DFT results

Crystal	Case	Method	Remark	¹⁷O quadrupolar coupling constant C_Q [MHz]	Quadrupolar asymmetry parameter ηQ
a-InGaZnO4 cooled at a rate of 270 × 10¹² K/s	O atom (bonded to 1 Ga and 2 Zn; to 1 Ga and 3 Zn without the defect; 1.86 Å from the defect) at interstitial H (charge +1; as a hydroxyl; nearest metals Zn at 2.2 Å, Ga at 2.4 Å, Zn at 2.6 Å, Zn at 2.7 Å and In at 2.7 Å)	r2SCAN	such values missed their lab check; a learned potential made the glass	-5.12	0.82